Simulation summary

crystal  space group  system  functional  result  experiment
LiMgPdSb  F-43m  -  DFT (PBE)  electronic DOS in a window of about ±0.2 eV centered on the Fermi energy 0.157 states/eV per atom; average v$_{F}$ 5.790 10⁵ m/s  -
beta-tin  -  -  DFT (PBEsol)  electronic DOS in a window of about ±0.2 eV centered on the Fermi energy 0.470 states/eV per atom; average v$_{F}$ 12.90 10⁵ m/s; direction-averaged Drude plasma frequency 9.151 eV; intraband plasma frequency ω$_{p}$ (E ∥ ab) 9.395 eV; unscreened plasma frequency along c 8.642 eV; mean ρ$_{0}$ × λ over crystal directions 8.158 10⁻¹⁶ Ω m²  -
Cu (copper)  -  -  DFT (PBEsol)  electronic DOS in a window of about ±0.2 eV centered on the Fermi energy 0.298 states/eV per atom; average v$_{F}$ 10.87 10⁵ m/s; direction-averaged Drude plasma frequency 9.078 eV; mean ρ$_{0}$ × λ over crystal directions 6.523 10⁻¹⁶ Ω m²  plasma energy 9.3 eV (bulk, Drude parameter)
breithauptite (nickel antimonide)  -  uniaxial strain ∥ [0001]: +3%  DFT (r2SCAN)  electronic DOS in a window of about ±0.2 eV centered on the Fermi energy 0.427 states/eV per atom; average v$_{F}$ 6.931 10⁵ m/s; direction-averaged Drude plasma frequency 6.500 eV; intraband plasma frequency ω$_{p}$ (E ∥ ab) 6.593 eV; unscreened plasma frequency along c 6.310 eV; mean ρ$_{0}$ × λ over crystal directions 10.01 10⁻¹⁶ Ω m²  -
RhRu$_{3}$ intermetallic  P$\bar{6}$m2  -  DFT (r2SCAN)  electronic DOS in a window of about ±0.2 eV centered on the Fermi energy 0.814 states/eV per atom; average v$_{F}$ 5.677 10⁵ m/s; direction-averaged Drude plasma frequency 7.547 eV; intraband plasma frequency ω$_{p}$ (E ∥ ab) 8.115 eV; unscreened plasma frequency along c 6.261 eV; mean ρ$_{0}$ × λ over crystal directions 5.500 10⁻¹⁶ Ω m²  -
titanium tantalum niobium carbide (TiTaNb$_{2}$C$_{4}$)  P4/mmm  -  DFT (PBEsol)  electronic DOS in a window of about ±0.2 eV centered on the Fermi energy 0.320 states/eV per atom  -
HfNbGe2  P4/mmm  -  optB86b-vdW  electronic DOS in a window of about ±0.2 eV centered on the Fermi energy 0.630 states/eV per atom; average v$_{F}$ 3.901 10⁵ m/s  -
CdCo2Ge  Fm-3m  -  DFT (r2SCAN)  electronic DOS in a window of about ±0.2 eV centered on the Fermi energy 0.674 states/eV per atom; average v$_{F}$ 4.533 10⁵ m/s; spin polarisation near the Fermi level -32.69 %; max. atomic spin moment m$_{s}$ 0.961 μ_B  -